DFT results

Within r²SCAN+rVV10 in VASP, N2H4 on rutile TiO2(110) with a fluorinated surface of 5.2 terminal and 5.2 bridging F per nm² (molecular adsorbate, areal density 0.87 nm⁻²) (remark: not checked against measurements; depends on the slab's thickness; the surface is metastable, as it has a lower form) is found to have an adsorption energy E_ads (negative = exothermic) of -1.26 eV.
N2 on Cl-precovered Mo(110) (8.9 Cl/nm²) (supercell area of 1.12 nm²) was studied in optB88-vdW//rev-vdW-DF2 (remark: the same calculation in rev-vdW-DF2 missed its lab check on clean surfaces), where its E_ads (negative if bound) equals -0.16 eV.
Within optB88-vdW//rev-vdW-DF2, H2O2 adsorbed on Rh(111) precovered with 1.9 acac per nm² (1.57 nm² cell, acac: acetylacetonate) (remark: the same calculation in rev-vdW-DF2 missed its lab check on clean surfaces; an adsorbed state may be short-lived) is found to have an E_ads (negative if bound) of -0.94 eV.
Within r²SCAN+rVV10//rev-vdW-DF2, AlH3(N(CH3)3) adsorbed on Al-terminated Al3Ti(110) precovered with 6.4 I per nm² (1.4 nm² cell) (remark: the same calculation in rev-vdW-DF2 missed its lab check on clean surfaces; an adsorbed state may be short-lived; the layer has a lower arrangement that the search missed) is found to have an E_ads (negative if bound) of -1.35 eV.
SiH2Cl2(ads) on NiSi2(111) (Si-term., 5.2 CH2CHCH2/nm² preadsorbed) (supercell area of 1.15 nm²) was studied in rev-vdW-DF2 (remark: this method missed its lab check on clean surfaces; the surface itself rearranges; the layer has a lower arrangement that the search missed; the search may have missed a lower arrangement of the layer), where its E_ads (negative if bound) equals -0.38 eV and its change in adsorbate binding energy from the clean surface (positive = weakened, negative = strengthened) equals -0.02 eV.
Within rev-vdW-DF2//r²SCAN+rVV10, RuCp2 adsorbed on GaAs(100)-(2×2), ending in As dimers with one H each (molecular adsorbate, areal density 0.78 nm⁻²) (remark: not checked against measurements) is found to have an adsorption energy E_ads (negative = exothermic) of -0.57 eV.
adsorbed Mo(CO)6 on a bare monoclinic HfO2 (001) surface (molecular adsorbate, areal density 0.95 nm⁻²) was studied in RPA@PBEsol//r²SCAN+rVV10 (remark: not checked against measurements; the surface is metastable, as it has a lower form; a bond of the surface opens), where its adsorption energy E_ads (negative = exothermic) equals -2.03 eV.
Within optB88-vdW//rev-vdW-DF2, Si2Cl6 adsorbed on Ni-terminated δ-Ni2Si(100) (axes b < a < c) precovered with 22.9 Ni per nm² (supercell area of 1.05 nm²) (remark: the same calculation in rev-vdW-DF2 missed its lab check on clean surfaces) is found to have an E_ads (negative if bound) of -1.31 eV and a change in adsorbate binding energy from the clean surface (positive = weakened, negative = strengthened) of -0.12 eV.
Within r²SCAN+rVV10//rev-vdW-DF2, CoCp(CO)2 adsorbed on Si-terminated CoSi2(111) precovered with 3.4 (Cp) per nm² (supercell area of 1.49 nm²) (remark: the same calculation in rev-vdW-DF2 missed its lab check on clean surfaces; the search may have missed a lower arrangement of the layer) is found to have an E_ads (negative if bound) of -0.77 eV.
clean InP(110) with adsorbed N2H4 (molecular adsorbate, areal density 0.68 nm⁻²) was studied in rev-vdW-DF2//r²SCAN+rVV10 (remark: the same calculation in r2SCAN+rVV10 missed its lab check), where its adsorption energy E_ads (negative = exothermic) equals -1.20 eV.
Within r²SCAN+rVV10, aniline adsorbed on β-Si3N4(0001) with 6.0 Si-H and 6.0 NH per nm² (molecular adsorbate, areal density 0.67 nm⁻²) (remark: not checked against measurements) is found to have an adsorption energy E_ads (negative = exothermic) of -0.63 eV.
Within optB88-vdW//rev-vdW-DF2, AlI3 on Al/Rh-terminated RhAl(110) in the presence of preadsorbed iodine (4.9 × 10¹⁴ atoms/cm²) (supercell area of 1.01 nm²) (remark: the same calculation in rev-vdW-DF2 missed its lab check on clean surfaces; an adsorbed state may be short-lived) is found to have an E_ads (negative if bound) of -0.65 eV.
Si2Cl6 adsorbed on Si-terminated IrSi(011) (axes b < a < c) precovered with 5.1 F per nm² (1.57 nm² cell) was studied in rev-vdW-DF2 (remark: this method missed its lab check on clean surfaces), where its E_ads (negative if bound) equals -0.54 eV and its change in adsorbate binding energy from the clean surface (positive = weakened, negative = strengthened) equals 0.02 eV.
Within RPBE-D3//r²SCAN+rVV10, RuCp2 adsorbed on fluorinated α-Al2O3(0001), with 5.1 terminal F and 5.1 bridging F per nm² (molecular adsorbate, areal density 0.73 nm⁻²) (remark: not checked against measurements; a bond of the surface opens) is found to have an adsorption energy E_ads (negative = exothermic) of -0.97 eV.
Ti(CH3)2Cp2 adsorbed on N/Ti-terminated TiN(100) was studied in r²SCAN+rVV10//rev-vdW-DF2 (remark: the same calculation in rev-vdW-DF2 missed its lab check), where its E_ads (negative if bound) equals -1.08 eV and its formation energy E_f with respect to solid titanium and gaseous CH4 and H2 equals 11.66 eV.
Within ωB97M-V//r²SCAN+rVV10, H2O2/hydroxylated bixbyite In2O3(111), bridging OH density 3.4 nm⁻² (molecular adsorbate, areal density 0.56 nm⁻²) (remark: not checked against measurements) is found to have an adsorption energy E_ads (negative = exothermic) of -1.39 eV.